Simulation summary

We ran DFT-r2SCAN on Co4PdMn [Cm] (remark: doubtful: it includes the strain energy of another functional's geometry) and found that its E_f is 0.10 eV atom⁻¹.
When Zr2AgAuCd4 [Amm2] is calculated with DFT-r2SCAN, the E_f is -0.19 eV atom⁻¹.
We ran DFT-HSE06 on Ti₃V₃C₄ [#156] and found that its E_f is -0.67 eV atom⁻¹.
When MnNi6Hg [P-6m2] is calculated with PET-OMat-S (machine-learned potential), the E_f is 0.09 eV atom⁻¹.
We ran DFT-r2SCAN on ZrW₂AlC₂ [#194] and found that its E_f is -0.40 eV atom⁻¹.
When Sr₃CaO [#221] is calculated with DFT-PBEsol, the E_f is -0.96 eV atom⁻¹.
When AlTaO₄ [#14] is calculated with MACE-MPA-0 (machine-learned potential), the E_f is -3.07 eV atom⁻¹.
We ran DFT (LDA) on RbN₃ [#166] and found that its E_f is -0.36 eV atom⁻¹. Measurements on RbN3 (I4/mcm) find a formation enthalpy of -0.29 kJ/mol, or -0.000751 eV/atom.
We ran DFT-r2SCAN on imiterite (Ag₂HgS₂) [#14] and found that its E_f is -0.16 eV atom⁻¹.
We ran MACE-MPA-0 (machine-learned potential) on MnFe₂ [#63] and found that its E_f is 0.03 eV atom⁻¹.
We ran DFT-PBEsol on Nb6Pt7 [R-3m] and found that its E_f is -0.47 eV atom⁻¹.
We ran PET-OMat-S (machine-learned potential) on Hf2ZrTiSe8 [C2/m] (remark: doubtful: it includes the strain energy of another functional's geometry) and found that its E_f is -1.27 eV atom⁻¹.
We ran SCAN on Pd₂NiPtGe₂ [#115] (remark: doubtful: it includes the strain energy of another functional's geometry) and found that its E_f is -0.54 eV atom⁻¹.
We ran DFT (LDA) on Ti₃S₂Se₂Te₂ [#156] (remark: doubtful: it includes the strain energy of another functional's geometry) and found that its E_f is -0.93 eV atom⁻¹.
We ran HSE06+D3(BJ) on C₆H₃I₂NTe₃ [#2] (remark: doubtful: it includes the strain energy of another functional's geometry) and found that its E_f is 0.30 eV atom⁻¹.
We ran PBEsol+D3(BJ) on Al₄SnSiTe₂ [#82] (remark: doubtful: it includes the strain energy of another functional's geometry) and found that its E_f is 0.01 eV atom⁻¹.
We ran PET-OMat-S (machine-learned potential) on SrIrNi [Imma] and found that its E_f is -0.18 eV atom⁻¹.
When In3Ga2AsSb4 [R3m] is calculated with r2SCAN+rVV10, the E_f is -0.21 eV atom⁻¹.
We ran vdW-DF2 on ordered SnS₀.₅Se₁.₅ [#2] (remark: doubtful: it includes the strain energy of another functional's geometry) and found that its E_f is -0.21 eV atom⁻¹.
When La₄Co₃Zn [#25] is calculated with PET-OMat-S (machine-learned potential) (remark: doubtful: it relaxed to a cell whose proportions differ from the given one's by over 8%), the E_f is -0.12 eV atom⁻¹.
We ran DFT-PBEsol on Ni₂Ge [#129] and found that its E_f is -0.33 eV atom⁻¹. As measured, Ni2Ge (Pnma) has a formation enthalpy of -111 kJ/mol.
We ran DFT-r2SCAN on Hf₄AuC₂As [#187] and found that its E_f is -0.99 eV atom⁻¹.
We ran r2SCAN+D3(BJ) on BaAgLiSe2 [Cmme] (remark: doubtful: it includes the strain energy of another functional's geometry) and found that its E_f is -1.32 eV atom⁻¹.
We ran DFT-PBEsol on SnCdTe2 [R3m] and found that its E_f is -0.14 eV atom⁻¹.